{"compound": "HCOOH adsorbate on Ru(101̄5) with a preadsorbed chd density of 1.2 nm⁻²", "system": "1.69 nm² cell, chd: 1,3-cyclohexadiene", "method": "rev-vdW-DF2", "remark": "this method missed its lab check on clean surfaces; an adsorbed state may be short-lived; the clean surface's cell may differ in width", "change in adsorption energy from the clean surface (positive if weaker) [eV]": 0.18}
{"compound": "MoH2Cp2 adsorbed on Mo(110) precovered with 11.4 O per nm²", "system": "1.75 nm² cell", "method": "optB88-vdW//rev-vdW-DF2", "remark": "the same calculation in rev-vdW-DF2 missed its lab check on clean surfaces; an adsorbate's ring lies on the surface, and has nearly left its metal; an adsorbed state may be short-lived; it may split as it lands; the layer has a lower arrangement that the search missed", "change in adsorption energy from the clean surface (positive if weaker) [eV]": 2.20}
{"compound": "N2H4 adsorbed on Rh(111) precovered with 1.9 (MeCp) per nm²", "system": "1.57 nm² cell", "method": "rev-vdW-DF2", "remark": "this method missed its lab check on clean surfaces; the clean surface's cell may differ in width", "change in adsorption energy from the clean surface (positive if weaker) [eV]": 0.42}